With r2SCAN+rVV10, we obtain for oxygen monofluoride (101) (space group C2/c, monoclinic) a surface energy γ of 0.13 J/m².

Calculations on Pt$_3$SnO$_8$ (space group P2/m, monoclinic) (temperature: 300, mass of: Pt, mass: 118.7) with Boltzmann equation in r2SCAN, with Pt's mass set to 118.7 yield an off-diagonal share of the phonon thermal conductivity at 300 K from r2SCAN Boltzmann transport with one atomic species assigned a different mass of 0.62 %, a four-phonon contribution to the total scattering rate of heat-carrying phonons at 300 K with one element's mass modified (BTE, r2SCAN) of 5.4 %, a phonon MFP at 50% κ$_L$ accumulation at 300 K from the r2SCAN BTE with the atomic mass of one element modified of 95.9 nm, an a-axis lattice thermal conductivity κ$_{lat}$ at 300 K with mass substitution on one element (r2SCAN, phonon BTE) of 34.27 W/m-K, a b-axis lattice thermal conductivity at 300 K (BTE, r2SCAN) with the atomic mass of one element changed of 46.96 W/m-K and a phonon thermal conductivity in the c direction at 300 K from the BTE with r2SCAN force constants and one element assigned a different mass of 34.00 W/m-K.

With hybrid DFT (HSE06), we obtain for Ni6TiO8 (space group Fm-3m) a highest Γ-point phonon frequency without LO–TO splitting (HSE06) of 652 cm^-1, a HSE06 I$_{IR}$ of the most intense line of 6840 km/mol per formula unit, a HSE06 total integrated infrared absorption intensity per unit volume of 71.21 km/mol per Å³, a HSE06-calculated ratio of the strongest infrared line's strength to the summed strength of all lines of 66 % and a HSE06 frequency of the most intense IR mode of 386 cm^-1.

With r2SCAN's bands and phonons, by Fröhlich's formula, we obtain for Sn2GeSi (space group I-42d) a Fröhlich coupling constant α of the more strongly coupled carrier (r2SCAN phonons) of 0.0.

With r2SCAN+U, we obtain for MgNi$_3$O$_4$ (110) (space group P4/mmm, tetragonal) an E$_{vac}$ − E$_{VBM}$ of 5.08 eV.

Calculations on the (112) surface of Be2SeS (space group P-4m2) with DFT (r2SCAN) yield a surface energy γ of 0.60 J/m².

With hybrid DFT (HSE06), we obtain for Y2Bi12O14(TeO3)4TeSe2 (space group Fmm2) a calculated min. direct gap of 2.02 eV.

With DFT (r2SCAN), we obtain for NaMg5CdInO8 (space group Immm) a crystal density of 4.93 g cm⁻³, a formation energy ΔE$_{cp}$ relative to the most competing phases of 92 meV/atom and a cohesive energy E$_c$ of 4.64 eV atom⁻¹.

Calculations on magnesium tetraboride (space group Pnma, orthorhombic) with Boltzmann equation in r2SCAN yield a r2SCAN BTE coherent share of κ$_{lat}$ at 300 K of 3.88 %, a mean phonon Γ/ω at 300 K (r2SCAN BTE) of 1.12 % and an orientationally averaged κ$_{lat}$ at 300 K from r2SCAN of 14.43 W/m-K.

Calculations on V$_3$BN (space group Pnma, orthorhombic) with DFT (r2SCAN) yield a mean atomic volume of 9.8 A^3/atom.

With DFT (r2SCAN), we obtain for ErCoB4 (space group Cmmm) a crystal density of 8.05 g cm⁻³, a formation energy ΔE$_{cp}$ relative to the most competing phases of -50 meV/atom and a D(E$_F$) of 0.22 per eV per atom.

Calculations on NaTaO$_2$ (space group P6$_3$/mmc, hexagonal) (temperature: 300) with Boltzmann equation in PET-MAD, on a structure that the potential relaxed and DFT didn't yield a MLIP-BTE ⟨κ$_{lat}$⟩ at 300 K of 44.96 W/m-K, a BTE-calculated κ$_{latt}$ in the direction of easiest heat flow at 300 K (ML interatomic potential) of 63.05 W/m-K, a Boltzmann-transport lattice thermal conductivity κ$_l$ along the poorest-conducting direction at 300 K from a machine-learned force field of 8.79 W/m-K, a ratio of largest to smallest principal lattice thermal conductivity at 300 K from the phonon Boltzmann equation with a machine-learnt potential of 7.17, an orientation-averaged phonon thermal conductivity at 300 K excluding phonon-isotope scattering (BTE with MLIP force constants) of 44.98 W/m-K and a MLIP-BTE average phonon linewidth normalized by frequency at 300 K of 0.86 %.